Calculated properties

compound, symmetry, system, functional, remark, result, expt.
VSi2(10-11) surface, P6_222, outer planes as cut: Si2/Si/VSi/V at depths of 0.0/0.6/1.1/1.7 Å, optB88-vdW//rev-vdW-DF2, not checked against measurements, vacuum work function 5.14 eV, VSi2 (P6222): work function = 3.2 eV (298 K)
ScCuSi, Pnma, "at the r2SCAN equilibrium geometry, lattice constants ordered b < a < c", r2SCAN + Boltzmann transport with a constant mean free path, "this method missed its lab check; the bands' parts of the mean Hall coefficient nearly cancel, so unequal scattering could change even its sign", apparent Hall density at T = 295 K based on the magnitude of the average RH 1.17 ×10²² cm⁻³; Hall mobility at 295 K normalized to a 1 nm mean free path 1.56 cm²/Vs, -
substitutional Cl on the O site in amorphous In-Ga-O (In:Ga = 2:1), -, "on a fourfold-coordinated O site with Ga (1.87, 1.89 Å) and In (2.41, 2.47 Å) neighbors in the defect-free host", HSE06 (relaxed in HSE06), a learned potential made the glass; not checked against measurements; one site in one model, "O vacancy filling energy relative to ½Cl2 (q = 0 empty, q = +1 filled, EF at the CBM, negative if exothermic) -1.77 eV", -
amorphous MoO3 with 4.1 OH per nm² (a model of molybdenum's native oxide), -, "reaction Ru(tmm)(CO)3 → Ru(tmm)(CO)2* + CO (Ru(tmm)(CO)3 = tricarbonyl(trimethylenemethane)ruthenium) at a full inhibitor layer of 3-hexyne (bound by hexyne + H* → C6H11*; 2.7 per nm²), 1.46 nm² cell", r2SCAN+rVV10, not checked against measurements; one patch of a glass that a learned potential made, reaction energy from the separated reactants to the adsorbed products 1.15 eV; E(separated products) − E(separated reactants) 1.27 eV, -
Si, -, "substitutional tin dopant neighboring a native silicon interstitial, total spin moment of 0 μB in the +2 charge state and 1 μB in the +1 charge state", r2SCAN meta-GGA, one charge is never the lowest (negative U), ΔQ (+2/+1) 2.48 amu^½ Å; maximum ionic displacement between the +2 and +1 charge states 0.40 Å, -
isolated system of one neutral scandium atom and one neutral ruthenium atom, -, "lowest state found, head-on (180° c.m. scattering), c.m. energies", scalar-relativistic Hartree-Fock, not checked against measurements, apsis of the collision at 3000 eV 0.4003 Å, -
gas-phase dissociative ionization e⁻ + AlMe2(NMe2) → AlMe2⁺ + NMe2 + 2 e⁻, -, -, r2SCAN-D4//ωB97X-D3(BJ), not checked against measurements, thermochemical threshold Eth(0 K) 10.04 eV, -
a-InGaZnO4 (cooling rate 270 K/ps), -, "Ga atom (neighbours O at 1.81, 1.90, 1.93, 1.97 and 2.12 Å; nearest metal Ga at 2.86 Å), quenched sample no. 5, free of defects", r2SCAN meta-GGA, not checked against measurements; a learned potential made the glass, initial-state chemical shift of the Ga 1s binding energy from its mean in the defect-free film -0.37 eV, -